Computed values

Zr-Ta-Nb compound ZrTa₅Nb₄ in No. 123
functional: r2SCAN
shear modulus: 48.5 GPa
Young's modulus: 133 GPa
Poisson ratio: 0.37
density: 12.2 g/cm³
hydrostatic bulk modulus: 172 GPa
universal anisotropy index: 0.14